First-principles data

We ran HSE06 on O-site Cl next to Zr-site Hf (ClO–HfZr) in monoclinic zirconium oxide (P21/c, no. 14) (charge 0, spin 1/2, on the O site with 3 Zr at a mean 2.09 Å, about C1 symmetry, nucleus: Zr with 7 O at 2.06 to 2.29 Å, 3.12 Å from the atom with the most spin) (remark: hardly checked against measurements for such a metal; much of the isotropic part may be the PAW potential's error; the isotropic part is numerically unsure by about 3 MHz; the orbital term is left out, and may be large; the isotropic part lacks core polarization) and found that its isotropic hyperfine parameter a for zirconium-91 is 29.6 MHz.